DFT results

crystal	system	theory	remark	base-10 logarithm of the rate constant (s⁻¹) at 800 °C, with the adsorbed state as the initial state
otherwise H-passivated Si(001)-2×1 surface	reaction SiH3Cl(g) → SiH3* + Cl* (dissociative adsorption) at neighbouring atoms of two dimers in one row (bare Si and bare Si), 2.36 nm² cell	transition-state theory on r²SCAN+rVV10	this method missed its lab check on barriers	10.6